First-principles data

## Ag₄Nb in I4/m
optB88-vdW results
calculated band gap: 0.00 eV

## Al₄AsTe₃ in I4/mmm
DFT-PBEsol results
lowest optical-branch frequency at the BZ center (negative for an imaginary mode): -53.13 cm⁻¹

## Al₂CuTi in P4/mmm
DFT-r2SCAN results
remark: without LO-TO splitting
highest optical phonon frequency at Γ: 387 cm⁻¹

## Ti2CO in I41/amd
SevenNet-0 (machine-learned potential) results
remark: without LO-TO splitting
highest optical phonon frequency at Γ: 651 cm⁻¹

## Cd₂HgMgS₄ in Pmm2
DFT-HSE06 results
remark: without LO-TO splitting
highest optical phonon frequency at Γ: 339 cm⁻¹

## Al₄SiSnTe₂ in I4̄
rSCAN results
remark: doubtful: it includes the strain energy of another functional's geometry
ΔEf: -0.19 eV/atom

## Mg₃Zr in P4/mmm
DFT-r2SCAN results
stiffness matrix element C13: 41.96 GPa
stiffness matrix element C33: 67.37 GPa
stiffness matrix element C44: 64.32 GPa
Poisson's ratio from the Hill-averaged bulk and shear moduli: 0.237
longitudinal acoustic velocity (polycrystalline average): 5.672 km s⁻¹
transverse acoustic velocity vT in polycrystalline form: 3.328 km s⁻¹

## AuCaInLa in F4̄3m
DFT-r2SCAN results
remark: without LO-TO splitting
highest optical phonon frequency at Γ: 163 cm⁻¹

## F₆GaK₂Li in Fm3̄m
DD-r²SCANH results
calculated band gap: 12.98 eV

## Ag₂CuIn in Pmmm
DFT-r2SCAN results
calculated band gap: 0.00 eV

## Pt₂Ru in I4/mmm
DFT-PBEsol results
volume: 14.7 A^3/atom

## AuPtTi₂ in Cmmm
DFT-r2SCAN results
volume: 15.8 A^3/atom